r²SCAN predicts that Si_Zr in monoclinic zirconia has a no. of unpaired electrons for defect charge 0 of 0.0, a no. of unpaired electrons for defect charge -1 of 1, a no. of unpaired electrons for defect charge -2 of 0.0 and a Si local moment for q = -1 (PAW sphere) of 0.35 μB.
r²SCAN gives In_C in 4H-silicon carbide (at the 2b Wyckoff position with 4 Si nearest neighbours, average distance 1.88 Å) (remark: the spin is unsure) a no. of unpaired electrons for defect charge +4 of 1, a no. of unpaired electrons for defect charge 0 of 1, a no. of unpaired electrons for defect charge -1 of 0.0, an In local moment for q = +4 (PAW sphere) of 0.20 μB and an In local moment for q = 0 (PAW sphere) of 0.23 μB.
r²SCAN predicts that Be_Si in beta-silicon nitride (remark: the spin is unsure) has a no. of unpaired electrons for defect charge 0 of 2, a no. of unpaired electrons for defect charge -1 of 1, a no. of unpaired electrons for defect charge -2 of 0.0, a Be local moment for q = 0 (PAW sphere) of -0.02 μB and a Be local moment for q = -1 (PAW sphere) of -0.01 μB.